## Ag12CuAu (Cmmm)
GFN1-xTB (tight binding) results
energy of mixing from Ag6Cu and Ag6Au in the I4/mmm structure: 4.387 meV/atom